Calculated properties

Q: What does r²SCAN give for Ag3 As1 S4 (space group I-42m)?
A: The powder d_eff is 55.2 pm/V, the largest second-harmonic generation d coefficient for all-parallel polarisations is 75.4 pm/V and the Miller's rule coefficient Δ is 0.159 pm/V.